Calculated properties

With DFT (PBEsol), we obtain for Ga6PSb5 [Pmmm] a lowest optical phonon frequency at Γ (imaginary shown as negative) of -45.91 1/cm. Calculations on Nb₂NiLaO₇Cl [P4/mmm] with DFT (PBEsol) (remark: doubtful) yield a ΔHf of -2.5 eV atom⁻¹. Calculations on RhNiCo₂W₂ [C2] (under biaxial strain of +1.6% in the (001) plane) with r2SCAN meta-GGA yield a volume per atom of 13 Å^3/atom. Calculations on C₄H₁₀Se [P2₁] (pressurized to 4 GPa) with mTASK yield an effective mass of electrons of 1.25 m_0. With DFT (PBEsol), we obtain for InN (+1.5% [112̄0]/[11̄00] shear strain) a calculated band-gap energy of 0.0 eV. As measured, unstrained InN (P63mc) has a band gap of 0.7 eV (300 K, direct). With mTASK, we obtain for PbMg₂Cl₆ [P3̄1m] (remark: doubtful) a reciprocal of the direction-averaged inverse hole effective mass of 1.009 m_0. Calculations on Pd₃V₂ [I4/mmm] (uniaxial strain ε = -3% along [110]) with r2SCAN meta-GGA yield an a-axis length of 2.686 Å, a c lattice constant of 19.52 Å, a density ρ of 9.943 g/cm3, an average distance from each atom to its closest neighbor of 2.636 Å, a minimum first-shell coordination distance d_min of Pd of 2.624 Å and a maximum first-shell bond length around palladium of 2.902 Å. Calculations on ordered VSnS₃.₅Se₀.₅ [P3m1] (same cell size and shape as Nb₂Sn₂S₇Se) with DFT-LDA yield a calculated band-gap energy of 0.0 eV.